At the PBEsol on HSE06 geometries level, a technetium substitutional ($\mathrm{Tc_{C}}$) in diamond (C) (charge state +1, S = 1, approximately T$_{d}$ symmetry) shows a net spin on all the C atoms of 0.56 electrons and a net spin on all the Tc atoms of 1.44 electrons.
According to HSE06, a vanadium dopant on a silicon site complexed with an interstitial fluorine atom in 4H-SiC (4H polytype, Si(h) site, q = -1, S = 1/2, symmetry ~Cs) (remark: a mean over unlike nuclei or directions) has a net spin on all the C atoms of -0.10 electrons, a net spin on all the F atoms of 0.01 electrons, a net spin on all the Si atoms of 0.06 electrons and a net spin on all the V atoms of 1.04 electrons.